ωB97M-V//ωB97X-D3(BJ) predicts that the gas-phase reaction Si(OSiH3)⁻ → Si + SiH3O⁻ (remark: not checked against measurements) has an energy of dissociation at 0 K of 2.72 eV.

ωB97M-V//ωB97X-D3(BJ) predicts that the gas-phase dissociation BMe2(PH3)⁺ → BMe2⁺ + PH3 (remark: not checked against measurements) has an energy of dissociation at 0 K of 1.27 eV.